{"compound": "SrCo2As2", "space_group": "I4/mmm", "method": "DFT-r2SCAN", "K0 [GPa]": 75}
{"compound": "orthorhombic AuCoTi3", "space_group": "Cmcm", "method": "DFT-r2SCAN", "K0 [GPa]": 137}
{"compound": "hexagonal CScSeY", "space_group": "P6_3mc", "method": "DFT-r2SCAN", "K0 [GPa]": 112}
{"compound": "orthorhombic yttrium tritelluride", "space_group": "Cmcm", "method": "r2SCAN+rVV10", "K0 [GPa]": 46}